compound, symmetry, theory, reflectivity for light of wavelength 450 nm [%], reflectivity for light of wavelength 550 nm [%], reflectivity for light of wavelength 633 nm [%], reflectivity for light of wavelength 650 nm [%]
yttrium zirconium niobium nitride (Y₂ZrNbN₄), P2/m, r²SCAN, 21, 58, 69, 71
intermetallic TiV₂Mn₃, P4/mmm, r²SCAN, 48, 47, 49, 49
intermetallic ZrW₅Mo₆, Immm, r²SCAN, 56, 55, 58, 59
Y4IrGa3, Pmm2, r²SCAN, 42, 53, 53, 53
intermetallic Ba₃Pd₄Zn₇, C2/m, r²SCAN, 48, 59, 61, 62
intermetallic Ba₂Au₄SnBi₃, P4̄m2, r²SCAN+rVV10, 48, 53, 55, 55
Ca2Cu3Al5, Ibam, r²SCAN, 47, 57, 68, 68
La6Rh2Sn, C2/m, r²SCAN, 52, 55, 58, 58
barium zinc aluminum silicide (Ba₂ZnAl₄Si₃), P4̄m2, r²SCAN, 54, 55, 57, 57
SnNbSe2, P-6m2, r²SCAN, 43, 39, 46, 48
intermetallic RhPdGa₂, P4/mmm, r²SCAN, 46, 44, 45, 47
Y8Pt3AsTe4, R-3m, r²SCAN+rVV10, 36, 30, 21, 20